| formula | symmetry | system | method | remark | result |
|---|---|---|---|---|---|
| B2 ScCo | - | Al_Co defect, 1 in 16 | TM | doubtful: the moment doesn't fit the electron count, so bands are partly filled on this k-mesh | theoretical gap between filled and empty levels 0.000 eV |
| TaNb3C2 | Pmc21, orthorhombic | - | DFT (r2SCAN) | - | transverse speed of sound in a polycrystal 3.759 km/s; elastic Debye temperature 516.5 K |
| Fe2Co2Pd4AsP3 | Fmm2, orthorhombic | - | DFT (r2SCAN) | - | theoretical band gap 0.0 eV |
| TaRuCoGa | F-43m | (110) surface, 4.3 Å film | DFT (PBEsol) | - | surface energy 2.2 J/m² |
| BiRhBr6 | - | neutral Bi vacancy in a sheet, 32-atom cell, from the pure elements | DFT (PBEsol) | - | defect formation energy 4.6 eV |
| Bi6O8S | R-3, rhombohedral | - | DFT (r2SCAN) | - | shear modulus (Hill average) 22.18 GPa; Young's modulus (Hill average) 47.15 GPa; elastic constant C11 57.55 GPa; elastic constant C12 -6.75 GPa |
| Pt4PdS8 | R-3m | neutral Pt vacancy (site 2 of 2), 26-atom cell, from the pure elements | DFT (r2SCAN) | - | defect formation energy 1.6 eV |
| Mg2CdHgSe4 | Cm, monoclinic | - | DFT (PBEsol) | - | volume 27 Å³ per atom |
| MgCd4SeTe4 | Cm, monoclinic | - | DFT (r2SCAN) | - | theoretical band gap 1.4 eV |
| Ru5AuGa6 (0 0 1) | Immm, orthorhombic | 19.1 Å film | DFT (r2SCAN) | - | density of states within about 0.2 eV of the Fermi level 0.499 states/eV per atom |
| ZrTi2MoN2 | P2/m, monoclinic | O_N defect (next to 4 Ti and 2 Zr), 1 in 8 | DFT (r2SCAN) | - | lattice constant a 4.867 Å; lattice constant b 3.035 Å; lattice constant c 10.54 Å; mean distance from the doped site to its 6 nearest neighbours 2.137 Å; change in volume per atom -0.167 % |
| Hf2Te3 | R-3, rhombohedral | P_Te defect, 1 in 18 | DFT (r2SCAN) | - | substitution energy -0.4 eV |